Q: What does r2SCAN+rVV10 give for chlorinated monoclinic HfO2(-111), with 2.3 terminal Cl and 6.9 bridging Cl per nm² (remark: a thin slab's edges, which may be those of its other face)?
A: The VBM energy with respect to the vacuum level is -7.85 eV and the conduction band edge position with respect to the vacuum level is -4.40 eV.

Q: What does r2SCAN+rVV10 give for β-Si3N4(0001) with 6.0 NH2 and 6.0 NH per nm² (remark: a thin slab's edges, which may be those of its other face)?
A: The VBM energy with respect to the vacuum level is -4.24 eV.